First-principles data

At the r2SCAN level, O_i point defect near the interface of a-ZrO<sub>2</sub> on a-Al<sub>2</sub>O<sub>3</sub> (0.2 Å into the amorphous Al2O3 from interface 2, bonded to 1 Al + 1 O + 2 Zr at charge 0, bonded to 1 Al + 2 Zr at charge -2) (remark: one site in one model; a metastable level in HSE06; not converged with the cell's size; the same calculation in HSE06 missed its lab check) shows an ε(-1/-2) − E<sub>VBM</sub>, a-ZrO<sub>2</sub> of 1.15 eV.